With r2SCAN meta-GGA, we obtain for the Sr-Ca-Au-Sn compound Sr3CaAu6Sn4 in #166 a cell volume per atom of 25 Å³/atom.
Calculations on CsRbK2Sb2O5 in Cm with HSE06 hybrid DFT yield a calculated smallest direct gap of 4.05 eV, a bandgap calculated with spin–orbit coupling (SOC) of 3.98 eV and a calculated spin-orbit-corrected direct band-gap energy of 4.04 eV.
With r2SCAN+rVV10, we obtain for BaCuP in Cmcm an EFG tensor eigenvalue V_zz for Ba of 8.02 ×10²¹ V/m², an asymmetry parameter of the electric field gradient at Ba of 0.28, a magnitude of the Ba quadrupole coupling constant of 45.8 MHz, a highest Ba NQR frequency of 23.2 MHz, an EFG tensor eigenvalue V_zz for Cu of -9.74 ×10²¹ V/m² and an asymmetry parameter of the electric field gradient at Cu of 0.32.
Calculations on the Ta-W compound TaW in #8 with r2SCAN meta-GGA yield an imaginary part of the interband dielectric function at 3 eV of 19 and an imaginary part of the interband dielectric function at 5 eV of 17.